Calculated properties

r2SCAN+rVV10 gives Bi4Ag4Ba3(001) [#71] (half a layer of Ba termination above BaBi2) a work function φ of 2.13 eV. r²SCAN gives Sc5Si3(10-11) [#193] (2 Sc termination above Si) a work function φ of 3.11 eV. r²SCAN gives Al3Zr5C(0001) [#193] (C (out of Zr2C) termination above Zr3Al3) a work function φ of 4.04 eV. r²SCAN predicts that the (111) surface of A15 Mo3Pt [Pm-3n] (ending in half a plane of Pt over 3 Mo) has a work function φ of 4.32 eV. r2SCAN+rVV10 predicts that Bi5Sc6Te(010) [#12] (Sc2BiTe termination above Sc2Bi2) has a work function φ of 3.59 eV. r²SCAN gives Ga4CuRhSc2(102) [#38] (Sc termination above Ga) a work function φ of 3.78 eV. r²SCAN predicts that SnGa3Pt2Ca2(001) [#8] (half a layer of Ga termination above Sn) has a work function φ of 4.43 eV. r²SCAN predicts that the (010) surface of Sc2Nb3Si4 [Pnma] (ending in Si over Sc) has a work function φ of 4.87 eV. r²SCAN predicts that the (10-11) surface of Hf2GaN [R-3m] (ending in Hf over N) has a work function φ of 4.05 eV. r²SCAN gives CrMn3S6(11-26) [#148] (2 S termination above S) a work function φ of 5.27 eV. r²SCAN predicts that NiMoWB2(112) [#44] (B termination above Mo) has a work function φ of 4.97 eV. r²SCAN predicts that ordered Zr0.5Ti0.5N(10-11) [#166] (half a layer of Zr termination above N) has a work function φ of 2.75 eV. r²SCAN predicts that Ir3SmB2(10-11) [#191] (B termination above SmIr2) has a work function φ of 3.79 eV. r²SCAN gives the (10-10) surface of HfPdGa [P-62c] (ending in half a plane of Ga over Hf) a work function φ of 4.26 eV. r²SCAN predicts that ordered Sc1.5Al0.5N(10-11) [#194] (Al (out of ScAlN) termination above Sc, ScN (out of ScAlN), Sc, N, AlN (out of ScAlN) and Sc) has a work function φ of 3.10 eV. r2SCAN+rVV10 gives the (001) surface of Ba2YbInSe5 [Cmc21] (ending in Se over Ba) a work function φ of 5.27 eV. r²SCAN gives CrNdOSe2(001) [#12] (Se termination above Cr) a work function φ of 5.63 eV. r²SCAN gives CuNi(0001) [#194] (Cu termination above Ni) a work function φ of 4.98 eV. r²SCAN gives Ti5C4N(10-11) [#166] (Ti termination above C, Ti, C, Ti, C, Ti and C) a work function φ of 3.51 eV. r²SCAN predicts that AuPr2P3(001) [#62] (PrP termination above Au) has a work function φ of 2.77 eV. r²SCAN gives the (001) surface of LaPt2Ge2 [P4/nmm] (ending in La over Pt) a work function φ of 2.43 eV. r²SCAN predicts that InIrTb(11-21) [#189] (IrIn termination above Tb) has a work function φ of 3.95 eV. r²SCAN predicts that 6H-perovskite Ir2NiBa3O9(10-11) (Ba2O6 termination above Ir) has a work function φ of 4.09 eV. r²SCAN predicts that SnZnTb(10-10) [#194] (half a layer of Tb termination above ZnSn) has a work function φ of 3.27 eV.